| Crystal | System | Theory | Remark | Intensity-weighted harmonic frequency ΣI_iω_i/ΣI_i [cm⁻¹] | ν̃_harm with H replaced by ²H [cm⁻¹] |
|---|---|---|---|---|---|
| OH-terminated amorphous SiO2 (4.1 OH nm⁻²) | band of the O-H stretch of hydrogen-bonded OH bonded to Si (2 modes per cell) at the reacting site before the step O-H* + O-MoOCl3* → (O)2MoOCl2* + HCl (earlier: MoOCl4 binds at O-H and loses Cl as HCl), cell covering 1.5 square nanometres | r²SCAN+rVV10 | such values missed their lab check in r2SCAN+rVV10; one small patch, and a learned potential made the glass | 3610 | 2633 |